Computed values

We ran r2SCAN+rVV10 on the ligand transfer F* + HCOOH → HCOO* + HF, which hands HCOO to a top Al atom (originally bonded to 3 O and 3 F) on fluorinated α-Al₂O₃ (0001) surface with an F coverage of 15.3 nm⁻² (A = 1.37 nm² per surface cell) (remark: the ligand ends on another atom) and found that its O-Al distance in the product between the atoms that were meant to bond is 3.57 Å.